Q: What does DFT (r2SCAN) give for Ba3SrTi4O10 (I4/mmm)?
A: The bulk modulus is 104 GPa.

Q: What does TPSS give for FeRhCo2 (P4/mmm) (remark: doubtful: it includes the strain energy of another functional's geometry)?
A: The formation energy is 0.04 eV per atom.

Q: What does hybrid DFT (HSE06) give for Ag12In3Au (Fmm2)?
A: The calculated band gap is 0.00 eV.

Task: estimate the GFN1-xTB (tight binding) result for W3TiSe8 (P-6m2) (remark: without LO-TO splitting).
Answer: highest zone-center phonon 307 cm⁻¹